Q: What does r2SCAN meta-GGA give for NbSi (Amm2)?
A: The energy of formation is -0.3 eV per atom.

Task: estimate the HSE06 hybrid DFT result for trigonal Sn3Ni2 intermetallic (P-3m1, No. 164).
Answer: calculated band gap 0.0 eV

Q: What does GW (G0W0 from r2SCAN) give for Ca2ScAsO6 (Fm-3m)?
A: The calculated smallest direct gap is 6.615 eV.

Task: estimate the GGA-PBEsol result for FeIr2Zn (P4/mmm) (remark: not the ground state).
Answer: calculated band gap 0.0 eV

Q: What does PET-MAD-S 1.6 (machine-learned potential) give for tetragonal CuTi4Al5 intermetallic (P4/mmm, No. 123)?
A: The bulk modulus is 115 GPa.

Q: What does GGA-PBEsol give for orthorhombic Cs4Ag2PBi (Amm2, No. 38)?
A: The hole mass (harmonic mean over directions) is 1.012 m_e and the median energy of the optical transitions is 2.946 eV.

Q: What does r2SCAN meta-GGA give for orthorhombic titanium selenide TiSe (Pnma, No. 62) (ε_biax = -3.6% in the (001) plane, all other strains zero)?
A: The reflectance at 589 nm is 46.99 %, the refractive index at 589 nm is 2.942, the extinction coefficient at 589 nm is 2.581, the refractive index at 193 nm is 2.321 and the extinction coefficient at 193 nm is 2.149.

Task: estimate the r2SCAN meta-GGA result for tetragonal RuPt6Ni intermetallic (P4/mmm, No. 123).
Answer: density 18.75 g/cm³, mean distance to the nearest neighbour 2.738 Å, lattice constant a 3.885 Å, lattice constant c 7.808 Å and mean distance from the Pt site to its 12 nearest neighbours 2.752 Å

Q: What does r2SCAN+rVV10 give for cubic niobium germanide Nb7Ge (Pm-3, No. 200)?
A: The density of states within about 0.2 eV of the Fermi level is 0.787 states/eV per atom.

Q: What does GGA-PBEsol give for rhombohedral ScInGaNiO6 (R3, No. 146)?
A: The net moment is 0.1 μB per atom.

Q: What does HSE06+D3(BJ) give for trigonal W2NbS5Te (P3m1, No. 156) (remark: without LO-TO splitting)?
A: The top optical phonon is 452 cm⁻¹.

Q: What does GGA-PBEsol give for hexagonal CaAl2Bi2 intermetallic (P6_3/mmc, No. 194) (fixed CaIn2Bi2 cell)?
A: The bulk modulus is 24 GPa.

Task: estimate the optB86b-vdW result for trigonal barium manganese oxide Ba2MnO3 (P-3m1, No. 164) (16 GPa).
Answer: largest spin moment on one atom 4.367 μB

Task: estimate the GFN1-xTB (tight binding) result for monoclinic Mo3SSe5 (Cm, No. 8) ((001) plane strained biaxially by +1.5%).
Answer: hole mass (harmonic mean over directions) 1.656 m_e

Q: What does r2SCAN meta-GGA give for orthorhombic zirconium ruthenium silicide ZrRuSi (Imm2, No. 44)?
A: The density is 7.326 g/cm³, the mean distance to the nearest neighbour is 2.530 Å, the lattice constant a is 3.979 Å, the lattice constant b is 6.997 Å, the lattice constant c is 7.178 Å and the shortest distance from Ru to another atom is 2.357 Å.

Q: What does AM05 give for hexagonal BaRh3Pb2 intermetallic (P6/mmm, No. 191)?
A: The energy of formation is -0.2 eV per atom.